Simulation summary

When amorphous Ge0.19Te0.47Se0.34 is calculated with r²SCAN+rVV10 (remark: a learned potential made the glass; this method failed its lab check; its conductivities tend to be low), the Allen–Feldman thermal conductivity κ_AF at T = 100 K is 0.122 W m⁻¹ K⁻¹, the Allen–Feldman thermal conductivity κ_AF at T = 150 K is 0.127 W m⁻¹ K⁻¹, the Allen–Feldman thermal conductivity κ_AF at T = 200 K is 0.129 W m⁻¹ K⁻¹, the Allen–Feldman thermal conductivity κ_AF at T = 250 K is 0.130 W m⁻¹ K⁻¹, the Allen–Feldman thermal conductivity κ_AF at T = 400 K is 0.131 W m⁻¹ K⁻¹ and the Allen–Feldman thermal conductivity κ_AF at T = 500 K is 0.131 W m⁻¹ K⁻¹.
We ran r²SCAN+rVV10 on amorphous HfAlOxNy (Hf:Al = 71:29, O:N = 90:10) (remark: a learned potential made the glass; this method failed its lab check; its conductivities tend to be low) and found that its Allen–Feldman thermal conductivity κ_AF at T = 600 K is 1.04 W m⁻¹ K⁻¹.
We ran r²SCAN+rVV10 on amorphous Ge35Sb24Te29S12 (remark: a learned potential made the glass; this method failed its lab check; its conductivities tend to be low) and found that its Allen–Feldman thermal conductivity κ_AF at T = 600 K is 0.157 W m⁻¹ K⁻¹.
When amorphous Ta0.42Hf0.3Sr0.15Zr0.13O2.06 is calculated with r²SCAN+rVV10 (remark: a learned potential made the glass; this method failed its lab check; its conductivities tend to be low), the Allen–Feldman thermal conductivity κ_AF at T = 600 K is 0.833 W m⁻¹ K⁻¹.
When amorphous Ge31Ga11Se58 is calculated with r²SCAN+rVV10 (remark: a learned potential made the glass; this method failed its lab check; its conductivities tend to be low), the Allen–Feldman thermal conductivity κ_AF at T = 100 K is 0.170 W m⁻¹ K⁻¹, the Allen–Feldman thermal conductivity κ_AF at T = 150 K is 0.184 W m⁻¹ K⁻¹, the Allen–Feldman thermal conductivity κ_AF at T = 200 K is 0.189 W m⁻¹ K⁻¹, the Allen–Feldman thermal conductivity κ_AF at T = 250 K is 0.192 W m⁻¹ K⁻¹, the Allen–Feldman thermal conductivity κ_AF at T = 400 K is 0.196 W m⁻¹ K⁻¹ and the Allen–Feldman thermal conductivity κ_AF at T = 500 K is 0.197 W m⁻¹ K⁻¹.
We ran r²SCAN+rVV10 on amorphous Al0.53Si0.28Li0.11Sr0.08O1.49 (remark: a learned potential made the glass; this method failed its lab check; its conductivities tend to be low) and found that its Allen–Feldman thermal conductivity κ_AF at T = 600 K is 1.24 W m⁻¹ K⁻¹.
We ran r²SCAN+rVV10 on amorphous Ge0.06Te0.45Se0.49 (remark: a learned potential made the glass; this method failed its lab check; its conductivities tend to be low) and found that its Allen–Feldman thermal conductivity κ_AF at T = 100 K is 0.128 W m⁻¹ K⁻¹, its Allen–Feldman thermal conductivity κ_AF at T = 150 K is 0.132 W m⁻¹ K⁻¹, its Allen–Feldman thermal conductivity κ_AF at T = 200 K is 0.134 W m⁻¹ K⁻¹, its Allen–Feldman thermal conductivity κ_AF at T = 250 K is 0.135 W m⁻¹ K⁻¹, its Allen–Feldman thermal conductivity κ_AF at T = 400 K is 0.136 W m⁻¹ K⁻¹ and its Allen–Feldman thermal conductivity κ_AF at T = 500 K is 0.136 W m⁻¹ K⁻¹.
When amorphous Zn0.63Sn0.26In0.11O1.32 is calculated with r²SCAN+rVV10 (remark: a learned potential made the glass; this method failed its lab check; its conductivities tend to be low), the Allen–Feldman thermal conductivity κ_AF at T = 100 K is 0.462 W m⁻¹ K⁻¹, the Allen–Feldman thermal conductivity κ_AF at T = 150 K is 0.598 W m⁻¹ K⁻¹, the Allen–Feldman thermal conductivity κ_AF at T = 200 K is 0.690 W m⁻¹ K⁻¹, the Allen–Feldman thermal conductivity κ_AF at T = 250 K is 0.752 W m⁻¹ K⁻¹, the Allen–Feldman thermal conductivity κ_AF at T = 400 K is 0.846 W m⁻¹ K⁻¹ and the Allen–Feldman thermal conductivity κ_AF at T = 500 K is 0.874 W m⁻¹ K⁻¹.
We ran r²SCAN+rVV10 on amorphous Si–N–H (63 at.% Si, 18 at.% N and 19 at.% H, ρ = 2.310 g/cm³) (remark: a learned potential made the glass; this method failed its lab check; its conductivities tend to be low) and found that its Allen–Feldman thermal conductivity κ_AF at T = 600 K is 0.766 W m⁻¹ K⁻¹.
When amorphous Y0.76Zr0.17Si0.07O1.62 is calculated with r²SCAN+rVV10 (remark: a learned potential made the glass; this method failed its lab check; its conductivities tend to be low), the Allen–Feldman thermal conductivity κ_AF at T = 100 K is 0.488 W m⁻¹ K⁻¹, the Allen–Feldman thermal conductivity κ_AF at T = 150 K is 0.668 W m⁻¹ K⁻¹, the Allen–Feldman thermal conductivity κ_AF at T = 200 K is 0.787 W m⁻¹ K⁻¹, the Allen–Feldman thermal conductivity κ_AF at T = 250 K is 0.865 W m⁻¹ K⁻¹, the Allen–Feldman thermal conductivity κ_AF at T = 400 K is 0.978 W m⁻¹ K⁻¹ and the Allen–Feldman thermal conductivity κ_AF at T = 500 K is 1.01 W m⁻¹ K⁻¹.
We ran r²SCAN+rVV10 on amorphous Si0.57Y0.27Al0.16O1.785 (remark: a learned potential made the glass; this method failed its lab check; its conductivities tend to be low) and found that its Allen–Feldman thermal conductivity κ_AF at T = 100 K is 0.417 W m⁻¹ K⁻¹, its Allen–Feldman thermal conductivity κ_AF at T = 150 K is 0.571 W m⁻¹ K⁻¹, its Allen–Feldman thermal conductivity κ_AF at T = 200 K is 0.678 W m⁻¹ K⁻¹, its Allen–Feldman thermal conductivity κ_AF at T = 250 K is 0.754 W m⁻¹ K⁻¹, its Allen–Feldman thermal conductivity κ_AF at T = 400 K is 0.887 W m⁻¹ K⁻¹ and its Allen–Feldman thermal conductivity κ_AF at T = 500 K is 0.934 W m⁻¹ K⁻¹.
We ran r²SCAN+rVV10 on amorphous B37N31Si17H15 at 2.636 g/cm³ (remark: a learned potential made the glass; this method failed its lab check; its conductivities tend to be low) and found that its Allen–Feldman thermal conductivity κ_AF at T = 100 K is 0.407 W m⁻¹ K⁻¹, its Allen–Feldman thermal conductivity κ_AF at T = 150 K is 0.670 W m⁻¹ K⁻¹, its Allen–Feldman thermal conductivity κ_AF at T = 200 K is 0.892 W m⁻¹ K⁻¹, its Allen–Feldman thermal conductivity κ_AF at T = 250 K is 1.07 W m⁻¹ K⁻¹, its Allen–Feldman thermal conductivity κ_AF at T = 400 K is 1.40 W m⁻¹ K⁻¹ and its Allen–Feldman thermal conductivity κ_AF at T = 500 K is 1.53 W m⁻¹ K⁻¹.
When amorphous Sb58Se42 is calculated with r²SCAN+rVV10 (remark: a learned potential made the glass; this method failed its lab check; its conductivities tend to be low), the Allen–Feldman thermal conductivity κ_AF at T = 100 K is 0.159 W m⁻¹ K⁻¹, the Allen–Feldman thermal conductivity κ_AF at T = 150 K is 0.168 W m⁻¹ K⁻¹, the Allen–Feldman thermal conductivity κ_AF at T = 200 K is 0.171 W m⁻¹ K⁻¹, the Allen–Feldman thermal conductivity κ_AF at T = 250 K is 0.173 W m⁻¹ K⁻¹, the Allen–Feldman thermal conductivity κ_AF at T = 400 K is 0.175 W m⁻¹ K⁻¹ and the Allen–Feldman thermal conductivity κ_AF at T = 500 K is 0.175 W m⁻¹ K⁻¹.
When amorphous Si–B–N–H (15 at.% Si, 17 at.% B, 38 at.% N and 30 at.% H, ρ = 2.367 g/cm³) is calculated with r²SCAN+rVV10 (remark: a learned potential made the glass; this method failed its lab check; its conductivities tend to be low), the Allen–Feldman thermal conductivity κ_AF at T = 100 K is 0.387 W m⁻¹ K⁻¹, the Allen–Feldman thermal conductivity κ_AF at T = 150 K is 0.603 W m⁻¹ K⁻¹, the Allen–Feldman thermal conductivity κ_AF at T = 200 K is 0.774 W m⁻¹ K⁻¹, the Allen–Feldman thermal conductivity κ_AF at T = 250 K is 0.908 W m⁻¹ K⁻¹, the Allen–Feldman thermal conductivity κ_AF at T = 400 K is 1.17 W m⁻¹ K⁻¹ and the Allen–Feldman thermal conductivity κ_AF at T = 500 K is 1.26 W m⁻¹ K⁻¹.
We ran r²SCAN+rVV10 on amorphous Al56Ti29Sc15 oxide (remark: a learned potential made the glass; this method failed its lab check; its conductivities tend to be low) and found that its Allen–Feldman thermal conductivity κ_AF at T = 100 K is 0.541 W m⁻¹ K⁻¹, its Allen–Feldman thermal conductivity κ_AF at T = 150 K is 0.833 W m⁻¹ K⁻¹, its Allen–Feldman thermal conductivity κ_AF at T = 200 K is 1.05 W m⁻¹ K⁻¹, its Allen–Feldman thermal conductivity κ_AF at T = 250 K is 1.21 W m⁻¹ K⁻¹, its Allen–Feldman thermal conductivity κ_AF at T = 400 K is 1.48 W m⁻¹ K⁻¹ and its Allen–Feldman thermal conductivity κ_AF at T = 500 K is 1.56 W m⁻¹ K⁻¹.
When amorphous In59Sn41 oxide is calculated with r²SCAN+rVV10 (remark: a learned potential made the glass; this method failed its lab check; its conductivities tend to be low), the Allen–Feldman thermal conductivity κ_AF at T = 100 K is 0.441 W m⁻¹ K⁻¹, the Allen–Feldman thermal conductivity κ_AF at T = 150 K is 0.582 W m⁻¹ K⁻¹, the Allen–Feldman thermal conductivity κ_AF at T = 200 K is 0.680 W m⁻¹ K⁻¹, the Allen–Feldman thermal conductivity κ_AF at T = 250 K is 0.749 W m⁻¹ K⁻¹, the Allen–Feldman thermal conductivity κ_AF at T = 400 K is 0.854 W m⁻¹ K⁻¹ and the Allen–Feldman thermal conductivity κ_AF at T = 500 K is 0.885 W m⁻¹ K⁻¹.